Calculated properties

DFT-PBEsol gives O in fcc Cu (at the Σ7 (321)[-111] STGB) (1.05 at/nm² of solute) (remark: the same calculation in r2SCAN missed its lab check) a segregation energy at the most stable site, relative to the most stable site in bulk Cu (negative = bound) of -0.96 eV.